Calculated properties

compound & symmetry & system & theory & remark & result \\
\hline
HfSiSe (hafnium silicon selenide) & No. 129 & crystal structure from r2SCAN & r2SCAN & - & ρ₀λ product along a (constant mean free path approximation) 22.5 ×10⁻¹⁶ Ω m²; product of bulk resistivity and electron mean free path for current along c, with constant mean free path 155 ×10⁻¹⁶ Ω m²; resistivity times electron mean free path (same λ for all states, from the directional mean of the conductivity) 31.5 ×10⁻¹⁶ Ω m² \\
Cu2Al3 & P-3m1 & - & TASK & not checked against measurements & ρ₀λ product along a (constant mean free path approximation) 13.7 ×10⁻¹⁶ Ω m²; product of bulk resistivity and electron mean free path for current along c, with constant mean free path 15.9 ×10⁻¹⁶ Ω m²; directionally averaged resistivity–mean free path product, constant-λ approximation 14.4 ×10⁻¹⁶ Ω m² \\
Mg$_{4}$BaSi$_{3}$ & No. 123 & crystal structure from r2SCAN & r2SCAN & - & ρ₀λ product along a (constant mean free path approximation) 99.1 ×10⁻¹⁶ Ω m²; product of bulk resistivity and electron mean free path for current along c, with constant mean free path 167 ×10⁻¹⁶ Ω m²; resistivity times electron mean free path (same λ for all states, from the directional mean of the conductivity) 115 ×10⁻¹⁶ Ω m² \\
Pd$_{3}$CdO$_{4}$ & No. 223 & crystal structure from r2SCAN & r2SCAN + SOC & it has a gap, or nearly one, in some functional, so may be no metal & ρ₀λ product (constant mean free path approximation) 127 ×10⁻¹⁶ Ω m² \\
ZrCuSi & Pnma & r2SCAN structure, axes b < a < c & r2SCAN + SOC & - & ρ₀λ product along a (constant mean free path approximation) 14.0 ×10⁻¹⁶ Ω m²; ρλ along the b axis at constant λ 24.0 ×10⁻¹⁶ Ω m²; product of bulk resistivity and electron mean free path for current along c, with constant mean free path 24.7 ×10⁻¹⁶ Ω m²; resistivity times electron mean free path (same λ for all states, from the directional mean of the conductivity) 19.5 ×10⁻¹⁶ Ω m² \\
NiZr$_{2}$P$_{2}$ & No. 194 & crystal structure from r2SCAN & LAK & - & ρ₀λ product along a (constant mean free path approximation) 42.5 ×10⁻¹⁶ Ω m²; product of bulk resistivity and electron mean free path for current along c, with constant mean free path 49.0 ×10⁻¹⁶ Ω m²; resistivity times electron mean free path (same λ for all states, from the directional mean of the conductivity) 44.5 ×10⁻¹⁶ Ω m² \\
Heusler ScPd2In & Fm-3m & r2SCAN structure & r2SCAN & the lattice has imaginary phonons at 295 K in one or more functionals & ρ₀λ product (constant mean free path approximation) 9.97 ×10⁻¹⁶ Ω m² \\
LuIr3B2 & P6/mmm & r2SCAN structure & r2SCAN & - & ρ₀λ product along a (constant mean free path approximation) 25.1 ×10⁻¹⁶ Ω m²; product of bulk resistivity and electron mean free path for current along c, with constant mean free path 8.89 ×10⁻¹⁶ Ω m²; resistivity times electron mean free path (same λ for all states, from the directional mean of the conductivity) 15.6 ×10⁻¹⁶ Ω m² \\
CaRhIn & Pnma & r2SCAN structure, axes b < a < c & PBEsol & - & ρ₀λ product along a (constant mean free path approximation) 17.4 ×10⁻¹⁶ Ω m²; ρλ along the b axis at constant λ 13.0 ×10⁻¹⁶ Ω m²; product of bulk resistivity and electron mean free path for current along c, with constant mean free path 16.1 ×10⁻¹⁶ Ω m²; resistivity times electron mean free path (same λ for all states, from the directional mean of the conductivity) 15.3 ×10⁻¹⁶ Ω m² \\
InCuPt$_{2}$ & No. 123 & crystal structure from r2SCAN & HSE06 & - & ρ₀λ product along a (constant mean free path approximation) 16.6 ×10⁻¹⁶ Ω m²; product of bulk resistivity and electron mean free path for current along c, with constant mean free path 10.2 ×10⁻¹⁶ Ω m²; resistivity times electron mean free path (same λ for all states, from the directional mean of the conductivity) 13.7 ×10⁻¹⁶ Ω m² \\
BaRh2Si2 & P21/c & r2SCAN structure, axes b < c < a & LAK & - & resistivity times electron mean free path (same λ for all states, from the directional mean of the conductivity) 35.6 ×10⁻¹⁶ Ω m² \\
Rh$_{2}$LiGe & No. 225 & crystal structure from r2SCAN & LAK & - & ρ₀λ product (constant mean free path approximation) 11.0 ×10⁻¹⁶ Ω m² \\